Compound, Symmetry, Functional, Remark, Bulk over shear modulus, Longitudinal sound speed [km/s], Transverse sound speed [km/s], Mean sound speed [km/s], Debye temperature [K], Minimum lattice thermal conductivity [W/(m K)]
Ag₃SiP₇, P2₁/m, r²SCAN, -, 2.00, 5.39, 2.95, 3.29, 369, 0.89
Y₁₂Co₆Ga, Im3̄, r²SCAN, "metallic, and in good metals electrons carry most of the heat", 1.67, 4.15, 2.39, 2.66, 275, 0.60
Zr₄TaGa₃, I4/mcm, r²SCAN, "metallic, and in good metals electrons carry most of the heat", 2.05, 5.06, 2.75, 3.07, 340, 0.82
LiMgVO₄, Cmcm, r²SCAN, -, 1.72, 7.56, 4.33, 4.81, 649, 1.9
BaCaGa₂Si₂, P6₃/mmc, r²SCAN, "metallic, and in good metals electrons carry most of the heat", 1.32, 5.17, 3.18, 3.50, 362, 0.77
La₂BC, C2/m, r2SCAN+rVV10, "metallic, and in good metals electrons carry most of the heat", 2.36, 3.39, 1.77, 1.98, 205, 0.47
Tb₆Ni₂Ga, Immm, r²SCAN, "metallic, and in good metals electrons carry most of the heat", 2.54, 3.26, 1.65, 1.85, 190, 0.43
YMg₄Co, Pmma, r²SCAN, "metallic, and in good metals electrons carry most of the heat", 1.67, 5.33, 3.07, 3.41, 364, 0.82
ScPSe₂S₂, P1̄, r2SCAN+rVV10, -, 1.54, 3.39, 2.00, 2.21, 228, 0.49
Sr₅Al₅Bi, P6̄m2, r²SCAN, "metallic, and in good metals electrons carry most of the heat", 1.55, 4.12, 2.43, 2.69, 260, 0.53
Ba₄OCl₆, P6₃mc, r2SCAN+rVV10, -, 2.70, 3.61, 1.80, 2.02, 195, 0.42
SrTi₃(BO₃)₄, C2, r2SCAN+U, -, 2.73, 7.96, 3.95, 4.44, 603, 1.8
Na₂VOF₄, C2/c, r2SCAN+U, -, 2.37, 4.83, 2.51, 2.81, 356, 1.0
NdCo₂Al₈, Pbam, r²SCAN, "metallic, and in good metals electrons carry most of the heat", 1.45, 6.90, 4.13, 4.57, 540, 1.3
Y₂Ni₄ZnAs₃, P4̄m2, r²SCAN, "metallic, and in good metals electrons carry most of the heat", 2.47, 5.29, 2.71, 3.04, 362, 0.96
V₂WMo₃, Cmmm, r²SCAN, "metallic, and in good metals electrons carry most of the heat", 2.42, 6.10, 3.15, 3.52, 427, 1.1